* w-aluminum nitride, Ca_Al-Ge_Al associate, charge +1, spin 1/2, about C1 symmetry, nucleus: Ca with 5 N at 2.17 to 2.90 Å, part of the defect, 2.21 Å from the atom with the most spin: HSE06 ⁴³Ca nuclear quadrupole coupling constant -3.43 MHz, quadrupole asymmetry parameter 0.29, ∫(ρ↑ − ρ↓) dV over the atom's Voronoi cell 0.049 electrons, PAW-sphere s spin population of the atom 0.006 electrons, local p-channel spin population (PAW-sphere projection) 0.014 electrons, integrated d spin density inside the atomic PAW sphere 0.032 electrons